Simulation summary

crystal & symmetry & case & functional & remark & result \\
\hline
hexagonal WTaSe$_4$ & P-6m2 & - & r2SCAN meta-GGA & - & mean density of states in a window of roughly ±0.2 eV centred on E$_F$ 0.422 states/eV per atom \\
tetragonal FeCo$_2$Pd & P4mm & biaxially strained by +2.4% in the (110) plane & DFT (PBEsol) & - & mean density of states in a window of roughly ±0.2 eV centred on E$_F$ 0.865 states/eV per atom; ⟨v$_F$⟩ 3.391 10⁵ m/s; near-E$_F$ spin polarization -61.02 %; largest single-site spin moment (m$_{max}$) 2.850 μ_B \\
monoclinic Ta$_5$NbN$_3$ & Cm & (001) biaxial strain, ε$_∥$ = +2%, ε$_⊥$ = 0 & r2SCAN meta-GGA & - & mean density of states in a window of roughly ±0.2 eV centred on E$_F$ 0.347 states/eV per atom; strain-induced change in total energy 20.48 meV atom⁻¹; mean in-plane stress σ$_∥$ (positive = tensile) 12.11 GPa \\
trigonal Ti$_2$WCu$_3$ & P3m1 & P = 15 GPa & RPBE & - & mean density of states in a window of roughly ±0.2 eV centred on E$_F$ 0.932 states/eV per atom \\
NiHf2 & Fm-3m & - & DFT-LDA & doubtful & mean density of states in a window of roughly ±0.2 eV centred on E$_F$ 1.486 states/eV per atom \\
ZrHf2C2Si & P3m1 & -3.6% biaxial strain in the (0001) plane & DFT (PBEsol) & - & mean density of states in a window of roughly ±0.2 eV centred on E$_F$ 0.257 states/eV per atom; strain-induced change in total energy 45.29 meV atom⁻¹; mean in-plane stress σ$_∥$ (positive = tensile) -14.29 GPa \\
rhombohedral Nb$_4$Te$_3$ & R-3m & same cell size and shape as Bi$_4$Te$_3$ & rVV10 & doubtful & mean density of states in a window of roughly ±0.2 eV centred on E$_F$ 0.867 states/eV per atom \\
monoclinic TaNbW$_2$ & P2/m & uniaxial strain ε = -3% along [100] & vdW-DF-cx & - & mean density of states in a window of roughly ±0.2 eV centred on E$_F$ 0.637 states/eV per atom \\
RuAl & P213 & - & DFT-LDA & - & mean density of states in a window of roughly ±0.2 eV centred on E$_F$ 0.740 states/eV per atom \\
trigonal InGaNSb & P3m1 & (0001) biaxial strain, ε$_∥$ = +1%, ε$_⊥$ = 0 & DFT (PBEsol) & - & mean density of states in a window of roughly ±0.2 eV centred on E$_F$ 0.212 states/eV per atom; strain-induced change in total energy 1.961 meV atom⁻¹; mean in-plane stress σ$_∥$ (positive = tensile) 1.547 GPa \\
CoPdSi2 & P21 & -1.5% uniaxial strain along [010] & DFT (PBEsol) & - & mean density of states in a window of roughly ±0.2 eV centred on E$_F$ 0.414 states/eV per atom; strain-induced change in total energy 1.459 meV atom⁻¹; longitudinal stress in uniaxial tension (+) or compression (−) -2.549 GPa \\
monoclinic HfPtSe$_2$Te$_2$ & P2/m & P = 4 GPa & r2SCAN+rVV10 & - & mean density of states in a window of roughly ±0.2 eV centred on E$_F$ 0.236 states/eV per atom \\
rhombohedral Pb$_5$As & R32 & - & DFT (PBE) & - & mean density of states in a window of roughly ±0.2 eV centred on E$_F$ 0.557 states/eV per atom \\
monoclinic W$_2$MoGeSi$_5$ & Cm & biaxially strained by +1% in the (001) plane & r2SCAN meta-GGA & - & mean density of states in a window of roughly ±0.2 eV centred on E$_F$ 0.078 states/eV per atom; strain-induced change in total energy 4.693 meV atom⁻¹; mean in-plane stress σ$_∥$ (positive = tensile) 5.401 GPa \\
trigonal HfTaCN & P3m1 & same cell size and shape as HfWCN & r2SCAN meta-GGA & - & mean density of states in a window of roughly ±0.2 eV centred on E$_F$ 0.597 states/eV per atom; ⟨v$_F$⟩ 3.350 10⁵ m/s \\
TiWCr2C2 & P4mm & +1.5% uniaxial strain along [110] & vdW-DF-cx & - & mean density of states in a window of roughly ±0.2 eV centred on E$_F$ 0.596 states/eV per atom \\
Ti3AlB & Pm-3m & - & rVV10 & - & mean density of states in a window of roughly ±0.2 eV centred on E$_F$ 0.615 states/eV per atom \\
trigonal AuBSe$_2$ & P3m1 & biaxially strained by -1.5% in the (0001) plane & rSCAN & - & mean density of states in a window of roughly ±0.2 eV centred on E$_F$ 0.237 states/eV per atom \\
rock-salt ScSe & Fm-3m & - & DFT-LDA & - & mean density of states in a window of roughly ±0.2 eV centred on E$_F$ 0.560 states/eV per atom; ⟨v$_F$⟩ 6.971 10⁵ m/s \\
rhombohedral SiSn & R-3m & - & DFT (PBEsol) & - & mean density of states in a window of roughly ±0.2 eV centred on E$_F$ 0.252 states/eV per atom; ⟨v$_F$⟩ 4.487 10⁵ m/s \\
trigonal HfMoN$_2$ & P-3m1 & - & DFT (PBEsol) & - & mean density of states in a window of roughly ±0.2 eV centred on E$_F$ 0.268 states/eV per atom \\
tetragonal Ag$_3$Al$_5$ & P4/mmm & (001) biaxial strain, ε$_∥$ = +3%, ε$_⊥$ = 0 & DFT (PBEsol) & - & mean density of states in a window of roughly ±0.2 eV centred on E$_F$ 0.348 states/eV per atom; strain-induced change in total energy 19.13 meV atom⁻¹; mean in-plane stress σ$_∥$ (positive = tensile) 5.824 GPa \\
rhombohedral MoReS$_4$ & R3m & P = 3 GPa & r2SCAN+D3(BJ) & - & mean density of states in a window of roughly ±0.2 eV centred on E$_F$ 0.649 states/eV per atom \\
tetragonal TiVZn$_6$ & P4/mmm & uniaxial strain ε = +0.5% along [110] & r2SCAN meta-GGA & - & mean density of states in a window of roughly ±0.2 eV centred on E$_F$ 0.599 states/eV per atom; strain-induced change in total energy 0.131 meV atom⁻¹; longitudinal stress in uniaxial tension (+) or compression (−) 0.702 GPa \\
cubic TaW$_2$Mo & F-43m & - & r2SCAN meta-GGA & - & mean density of states in a window of roughly ±0.2 eV centred on E$_F$ 0.391 states/eV per atom; ⟨v$_F$⟩ 8.039 10⁵ m/s \\
TiW4 & Fmmm & -0.8% biaxial strain in the (001) plane & DFT (PBE) & - & mean density of states in a window of roughly ±0.2 eV centred on E$_F$ 0.674 states/eV per atom; strain-induced change in total energy 3.019 meV atom⁻¹; mean in-plane stress σ$_∥$ (positive = tensile) -3.886 GPa \\
1T-TaS$_2$ & P-3m1 & uniaxial strain ε = +1% along [1-100] & DFT (PBEsol) & - & mean density of states in a window of roughly ±0.2 eV centred on E$_F$ 0.482 states/eV per atom; ⟨v$_F$⟩ 5.458 10⁵ m/s \\
tetragonal Hg$_4$CBr$_4$ & I4/mmm & - & DFT-LDA & doubtful & mean density of states in a window of roughly ±0.2 eV centred on E$_F$ 0.207 states/eV per atom \\
SnWTe4 & P-6m2 & - & rev-vdW-DF2 & doubtful: the k-mesh, or the interpolation on it, may be too coarse & mean density of states in a window of roughly ±0.2 eV centred on E$_F$ 0.390 states/eV per atom \\
hexagonal MoSiC$_2$ & P6$_3$mc & - & DFT (PBE) & - & mean density of states in a window of roughly ±0.2 eV centred on E$_F$ 0.435 states/eV per atom \\
rhombohedral VZrCN & R3m & - & r2SCAN meta-GGA & - & mean density of states in a window of roughly ±0.2 eV centred on E$_F$ 0.441 states/eV per atom; ⟨v$_F$⟩ 4.066 10⁵ m/s \\
rhombohedral CdSnSe$_2$Te & R3m & - & vdW-DF-cx & - & mean density of states in a window of roughly ±0.2 eV centred on E$_F$ 0.457 states/eV per atom \\